Calculated properties

Task: estimate the r²SCAN result for AuBi6O12 (R-3).
Answer: N(EF) with SOC 0.52 per eV per atom

Task: estimate the r²SCAN result for BiCu4Sr (F-43m).
Answer: shear elastic modulus 20.0 GPa, elastic modulus 55.3 GPa, Poisson's ratio σ 0.38, ρ_calc 8.60 g cm⁻³, bulk modulus B 79.4 GPa and elastic anisotropy (universal index) 0.24

Q: What does r2SCAN+U give for Mn3O8Te (Cmc21)?
A: The average volume per atom is 11.5 Å³/atom.

Q: What does r²SCAN give for AgAu4Zn15 (P4/mmm)?
A: The (ρλ)_max (worst transport axis) is 10.9 ×10⁻¹⁶ Ω m².

Q: What does r2SCAN+rVV10 give for KTl2ReCl8 (P2/m)?
A: The N(EF) with SOC is 0.18 per eV per atom.

Q: What does r2SCAN+rVV10 give for Cl6IrMg (C2)?
A: The atomization energy per atom with SOC is 3.32 eV atom⁻¹.

Q: What does r²SCAN give for CuNiSn2 (Pmma)?
A: The 450 nm reflectance is 59 %, the 550 nm reflectance is 60 %, the 633 nm reflectance is 65 % and the 650 nm reflectance is 66 %.

Task: estimate the r2SCAN+rVV10 result for GaSnS3 (P21).
Answer: number of 4s electrons per gallium atom in filled states 1.0, gallium 4s band centre (filled states only, Fermi level at zero) -8.71 eV, number of 4p electrons per gallium atom in filled states 1.7, number of 5s electrons per tin atom in filled states 1.5, tin 5s band centre (filled states only, Fermi level at zero) -6.63 eV and number of 5p electrons per tin atom in filled states 1.8

Q: What does r2SCAN+U give for BaCrSi4O10 (P4/ncc)?
A: The mean combined spin moment of each Cr atom and the polarization it induces is 4 μB.

Q: What does r²SCAN give for AlBaPd (P213)?
A: The incompressibility is 48 GPa.

Q: What does r²SCAN give for Al3Mg2Pd4 (C2/m)?
A: The interband ε2 at 0.5 eV is 71, the interband ε2 at 0.75 eV is 40, the interband ε2 at 1 eV is 25, the interband ε2 at 1.25 eV is 20, the interband ε2 at 1.5 eV is 13 and the interband ε2 at 2 eV is 7.0.

Task: estimate the r²SCAN result for Cu6Ga3Zn (P21/m).
Answer: average volume per atom 12.6 Å³/atom

Task: estimate the r²SCAN result for BaCl3Li (Pm-3m).
Answer: average Li Bader charge 0.90 e, average Ba Bader charge 1.67 e and average Cl Bader charge -0.86 e

Task: estimate the r²SCAN result for Al3Au4Y (P4/mmm).
Answer: number of 4d electrons per yttrium atom in filled states 2.0, yttrium 4d band centre (filled states only, Fermi level at zero) -2.41 eV, number of 5d electrons per gold atom in filled states 9.6, gold 5d band centre (filled states only, Fermi level at zero) -5.33 eV, number of 3p electrons per aluminum atom in filled states 2.5 and aluminum 3p band centre (filled states only, Fermi level at zero) -3.61 eV

Task: estimate the r²SCAN result for AgCoSe2 (C2/m).
Answer: interband ε2 at 0.5 eV 0.09, interband ε2 at 0.75 eV 0.31, interband ε2 at 1 eV 4.4, interband ε2 at 1.25 eV 9.7, interband ε2 at 1.5 eV 11 and interband ε2 at 2 eV 15

Q: What does r2SCAN+rVV10 give for AuBiSb (P213)?
A: The average volume per atom is 26.4 Å³/atom.